Calculated properties

formula & space group & case & method & remark & result \\
\hline
initially bare Si(100), with buckled dimers (p(2×2)), then modified (added HF: 1.7 per nm²) & - & recoil ejection of SiF from the surface, kick along the outward normal to the group SiF as a whole, which has 3 Si-Si bonds to the surface and whose Si lies 1.50 Å below the highest atom, 1.18 nm² cell at 0 K, one trajectory after a recoil of 8.453 eV & r2SCAN molecular dynamics & - & kinetic energy of the SiF along the normal (at 101.8 fs) 1.05 eV; kinetic energy of the SiF along the normal (at 127.3 fs) 0.77 eV; kinetic energy of the SiF along the normal (at 157.3 fs) 0.60 eV \\
gaseous SiH3(tBu) & - & name: (tert-butyl)silane & binary-encounter-Bethe (BEB) theory on G0W0 levels//ωB97X-D3(BJ) & not checked against measurements & electron energy at the peak of the ionization cross section 69 eV \\
monoclinic HfO2 & P21/c & Si on Hf's site next to Ti on Hf's site, in its lowest form at each charge & DD-r2SCAN & its two charges lie on unlike sites or axes; not checked against measurements & transition level above valence band (0/-1) 4.04 eV; pressure coefficient of the transition level's height above the valence band (0/-1) 27 meV/GPa; pressure coefficient of the transition level's depth below the conduction band (0/-1) -19 meV/GPa \\
aqueous cleavage of the Ga-O bond of Ga(OH)2(H2O)-OSn(OH)3 (a cluster model of an oxide of In, Ga, Zn or Sn, such as IGZO or ITO) by oxalic acid & - & plus 3 explicit H2O, etchant conc. 1 M, route beginning with attachment of the incoming group to the metal & ωB97M-V/SMD//B3LYP-D4 & this method missed its lab check; includes the metal's uptake of water; the metal may hold too few waters; forms with a further bridge, which can be much lower, were left out & electronic energy of the reactant complex relative to the separated reactants -176.3 kJ/mol; electronic energy of the third transition state relative to the separated reactants (Ga-O breaks) -176.9 kJ/mol \\
wurtzite GaN & P63mc & Cd on Ga's site next to Si on Ga's site, charge +1, spin 1/2, about C1 symmetry, nucleus: N with 3 Ga at 1.90 to 1.93 Å and 1 Cd at 2.13 Å, 3.53 Å from the atom with the most spin & PBEsol on HSE06 geometries & - & isotropic ¹⁴N hyperfine coupling a 1.37 MHz; axial ¹⁴N hyperfine coupling b (A∥ = a + 2b) 3.12 MHz; quadrupole coupling eQVzz/h of ¹⁴N 0.57 MHz; net spin on the atom (in its Voronoi cell) 0.062 electrons \\
monoclinic O2Zr & - & H at an interstitial site paired with a Ta-for-Zr substitution (H_i–Ta_Zr), charge -1, spin 1/2, about C1 symmetry, nucleus: O with 2 Zr at 2.03 to 2.16 Å and 1 Ta at 2.07 Å, 2.07 Å from the atom with the most spin & HSE06 & - & isotropic ¹⁷O hyperfine coupling a 5.89 MHz; axial ¹⁷O hyperfine coupling b (A∥ = a + 2b) -2.48 MHz; quadrupole coupling eQVzz/h of ¹⁷O -1.23 MHz; field-gradient asymmetry η 0.54; net spin on the atom (in its Voronoi cell) 0.037 electrons; net s spin on the atom (in its PAW sphere) -0.001 electrons \\
the gas-phase ligand exchange Ru(MeCp)2 + Al(CH3)3 → Ru(MeCp)(CH3) + Al(MeCp)(CH3)2 & - & - & ωB97X-D3(BJ) & - & Ru-C distance (reacting bond in the first reactant) 2.16 Å; Ru-C Mayer bond order (reacting bond in the first reactant) 2.42; Hirshfeld charge on the Ru in the first reactant 0.30 e; Al-C distance (reacting bond in the second reactant) 1.96 Å; Al-C Mayer bond order (reacting bond in the second reactant) 1.05; Hirshfeld charge on the Al in the second reactant 0.59 e \\
cubic BN & - & N on the B site (N_B), charge +1, spin 1/2, about C3v symmetry, nucleus: B with 4 N at 1.55 to 1.57 Å, 2.8 Å from the atom with the most spin, mean of 3 alike & r2SCAN on HSE06 geometries & in a test radical the isotropic part was over 25% off the all-electron value & isotropic ¹¹B hyperfine coupling a 0.09 MHz; axial ¹¹B hyperfine coupling b (A∥ = a + 2b) 0.80 MHz \\
amorphous In-Ga oxide (In:Ga = 1:2) & - & In atom (bonded to 5 O at 2.05 to 2.31 Å), defect-free, quenched sample 8 & r2SCAN & such values missed their lab check, which had only other elements; a learned potential made the glass; the sign means little, as η is near 1 & quadrupole coupling C_Q of ¹¹⁵In 118 MHz; field-gradient asymmetry η 0.99 \\
bare RuAl(110) surface & - & ordered monolayer of the amine C6H7N (R-NH2 → RNH2*, R = phenyl), grafting density 3.19 molecules/nm², 2 per simulation cell & rev-vdW-DF2 & not checked against measurements; r2SCAN+rVV10's magnetism here may be an artefact; a ring has leant over, and binds through its carbons & reaction energy per molecule (from the uncoated surface and the gas, negative if favourable) -1.52 eV; reaction energy per area (from the uncoated surface and the gas, negative if favourable) -4.8 eV/nm² \\
a-InGaO (In:Ga = 3:1) & - & Ga atom (bonded to 4 O; 3.71 Å from the defect) at an O vacancy (charge 0; the missing O was bonded to 3 In and 1 Ga; nearest metals Ga at 1.6 Å, In at 2.0 Å, In at 2.3 Å, In at 2.7 Å and Ga at 3.4 Å) & LAK on r2SCAN geometries & such values missed their lab check; a learned potential made the glass; it may ionize in a larger cell & quadrupole coupling C_Q of ⁷¹Ga -17.2 MHz \\
bare hexagonal La2O3(0001) & - & surface O atom (bonded to 4 La; 1.1 Å below the adsorbate-free surface's top heavy atom) beside reacted EtSH (split into C2H5S (on La) and H (on O)), coverage 0.83 per nm² & r2SCAN ΔSCF on r2SCAN+rVV10 geometries & its lab check passed, but had no case like this; the substrate's O line converged slowly; other products may be lower; a little less sure, as it converged slowly & core-level O 1s binding-energy shift (relative to the substrate's own line) -0.30 eV; final-state (screening) part of the O 1s shift (relative to the substrate's own line) 0.03 eV \\
Hf & P6_3/mmc & diffusion of interstitial Ir & PBEsol on r2SCAN geometries & the same calculation in r2SCAN missed its lab check; a lower path may be missing & energy of the highest saddle above the substitutional guest 2.02 eV \\
ZnF2(110) + 1 ZnF2 unit & - & ligand transfer F* + Sn(acac)2 → acac* + SnF(acac), which hands acac to the added Zn atom (originally bonded to 5 F), simulation cell with a 1.65 nm² cross-section parallel to the surface & HSE06-D3(BJ)//r2SCAN+rVV10 & not checked against measurements & reaction energy (from the separated reactants to the separated products) -1.17 eV; reaction energy (from the separated reactants to the adsorbed products, before desorption) -1.55 eV; desorption energy of the gaseous product 0.38 eV \\
a-Al2O3/a-InGaZn4O7 stack & - & O atom (bonded to 3 Al at 1.79 to 1.93 Å; 3.6 Å into the amorphous Al2O3 from the interface) in a stack & r2SCAN ΔSCF on HSE06 geometries & atoms' shifts narrowly missed their lab check; one small model of the interface & core-level O 1s binding-energy shift (relative to the mean line inside the amorphous Al2O3) 0.20 eV \\
Sn-substituted Pca2₁ Hf0.5Zr0.5O2, 6.25% of cation sites & - & (001) film, -2% biaxial strain, Hf15Zr15Sn2O64 SQS cell, homogeneous polarization switching via the tetragonal phase & PBEsol & not checked against measurements & switching barrier 60.2 meV per formula unit; energy of the reversed state relative to the start, with the dopants left in place 0.9 meV per formula unit; spontaneous polarization (half the charge switched along c) 59.5 μC/cm² \\
Ti3SiC2 & P63/mmc & Ca migration by the vacancy mechanism, on Si's site, paired with a vacancy of Si & r2SCAN & - & Bader charge of Ca (at the transition state) 0.92 e; magnetic moment of Ca (at the transition state) 0.06 μB; relaxation volume (at the transition state) 13.0 Å³; shortest Ca-Ti distance (at the transition state) 2.81 Å; shortest Ca-Si distance (at the transition state) 2.97 Å; shortest Ca-C distance (at the transition state) 3.59 Å \\
initially bare 4H-SiC(11-20) slab + 0.9 O nm⁻² & - & reaction H2O(g) → O(surface) + H2(g), simulation cell with a 1.07 nm² cross-section parallel to the surface & rev-vdW-DF2//r2SCAN+rVV10 & r2SCAN+rVV10 missed its lab check on metals; a rebuilt layer, which a real surface needn't reach; this coverage is unstable against its neighbours, or a lower structure was missed & mean reaction energy (from zero up to this coverage) -0.56 eV \\
a-In–Ga–Zn–O with cation ratio In:Ga:Zn = 5:1:6 & - & O atom (neighbours Ga at 1.82 Å (which has 5 O), Zn at 1.94 Å (4 O), In at 2.10 Å (6 O)), pristine, quenched model 6, 1 eV broadening, energies calibrated against the measured ZnO peak & r2SCAN with half a core hole & not checked against measurements; a learned potential made the glass & peak cross-section of the O K-edge absorption (1st of 4 peaks) 0.94 Mb; peak cross-section of the O K-edge absorption (2nd of 4 peaks) 1.13 Mb; peak cross-section of the O K-edge absorption (3rd of 4 peaks) 0.85 Mb; peak cross-section of the O K-edge absorption (4th of 4 peaks) 0.73 Mb \\
Mo((CH3)3CN)2Cl2* → Mo(CH3C(CH2)(CH3)N)((CH3)3CN)Cl2* + H* on Mo(110) with 6.8 Cl nm⁻² preadsorbed & - & 1.75 nm² of surface per periodic cell & harmonic transition-state theory on optB88-vdW//rev-vdW-DF2 & the same calculation in rev-vdW-DF2 missed its lab check on clean surfaces' barriers; a ligand has nearly left the adsorbed molecule; may be too fast, as any rise to the separated fragments isn't counted & log10 of the forward rate constant in s⁻¹ (200 °C) 2.9; log10 of the forward rate constant in s⁻¹ (300 °C) 4.5; log10 of the forward rate constant in s⁻¹ (400 °C) 5.7 \\
elementary step c-(CH2CHCHCHCHCH)* → C6H6* + H* over Pt(111) & - & - & RPBE//rev-vdW-DF2 & - & activation barrier from the adsorbed reactant 0.82 eV \\
SiBrCH3* → SiCH3* + Br* elementary reaction on Si-terminated ZrSi2 ((021) facet, axes c < a < b) & - & - & rev-vdW-DF2 & not checked against measurements & reaction energy (each species adsorbed separately) -0.82 eV \\
clean Rh(111) & - & reaction Et* → CH2=CH2* + H* (ligand's decomposition on a metal; following C2H6 → Et* + H), cell cross-section 0.99 nm² parallel to the surface & transition-state theory on RPBE//r2SCAN+rVV10 & its electronic state is in doubt; r2SCAN+rVV10's magnetism here may be an artefact & log10 of the rate constant of crossing the barrier in s⁻¹ (100 °C) 7.2; log10 of the rate constant of crossing the barrier in s⁻¹ (200 °C) 8.4; log10 of the rate constant of crossing the barrier in s⁻¹ (300 °C) 9.1; log10 of the rate constant of crossing the barrier in s⁻¹ (400 °C) 9.7 \\
reaction Ti(CH3)2Cp2(g) + 6 SiH2I2(g) → TiSi2(s) + 6 C2H4(g) + 4 SiI2(g) + 4 HI(g) & - & - & ωB97M(2) with measured sublimation enthalpies and rev-vdW-DF2's formation energy of the solid & the same calculation in ωB97M-V missed its lab check & reaction enthalpy at 298 K 9.12 eV \\